First-principles data

Mn2Zr2CSi2 (I4/mmm) by GGA-PBEsol -> net spin moment 0.26 μB per atom
VMnCo4Ga2 (R3m), R3m order with 75% unlike pairs by r²SCAN (remark: doubtful) -> net spin moment 0.79 μB per atom
MoGaOF2 (P4/mmm) by vdW-DF-cx (remark: doubtful) -> net spin moment 0.00 μB per atom
FePd2Ni5 (I4/mmm), at 1.5 GPa by GGA-PBEsol -> net spin moment 0.79 μB per atom
Mn2Fe3Pt5 (P4/mmm), on the lattice of Mn2Fe3Ni5 by r²SCAN (remark: doubtful: it relaxed to a cell whose proportions differ from the given one's by over 8%) -> net spin moment 1.80 μB per atom
CoCu8 (I4/mmm) by DFT-LDA -> net spin moment 0.12 μB per atom
DyCuOSe (P4/nmm), -2.25% biaxial strain in the (100) plane by mBEEF -> net spin moment 1.24 μB per atom
Sc3Co2Zn (P4/mmm), spins ferromagnetic by r²SCAN -> net spin moment 0.12 μB per atom
IrCo2Cu2Al (Imm2), at 6 GPa by v2-sregTM -> net spin moment 0.53 μB per atom
FePtNi3 (Imm2), on the lattice of FeCoNi3 by GGA-PBEsol -> net spin moment 0.94 μB per atom
Sc2MnNi3 (Cmmm), -0.8% uniaxial strain along [001] by r²SCAN -> net spin moment 0.74 μB per atom
RuNi5Cu2 (P-6m2), at 2.5 GPa by r²SCAN -> net spin moment 0.56 μB per atom
Sr2CaCoS6 (P21/c), spins ferromagnetic by GGA-PBEsol -> net spin moment 0.09 μB per atom
Ru3Ir2Co2 (R-3m) by GGA-PBEsol -> net spin moment 0.41 μB per atom
RbIn2TiCl6 (R3), +1.5% biaxial strain in the (0001) plane, other dimensions held by AM05 -> net spin moment 0.10 μB per atom
titanium tritelluride (TiTe3) (P4/mmm), -1% biaxial strain in the (110) plane by SCAN+rVV10 -> net spin moment 0.52 μB per atom
Cu2MnZrS4 (Fmm2) by HISS -> net spin moment 0.00 μB per atom
VPd5Si (P4/mmm), on the lattice of TiPd5Si by LDA (VWN) -> net spin moment 0.19 μB per atom
Cr4Al11 (P-1) by r²SCAN -> net spin moment 0.33 μB per atom
TiOsFeAl (F-43m), +1.2% biaxial strain in the (001) plane by HSE12s -> net spin moment 0.75 μB per atom
NdBiSbO4I (I4/mmm) by PBEsol+SOC -> net spin moment 0.36 μB per atom
Ag7Ni2 (I4/mmm), started as Immm by SOGGA11 -> net spin moment 0.11 μB per atom
vanadium(IV) oxide(R), +1.12% shear strain between [110] and [001] by HSE12s -> net spin moment 0.33 μB per atom
BaMoCl6 (R-3) by HSE -> net spin moment 0.25 μB per atom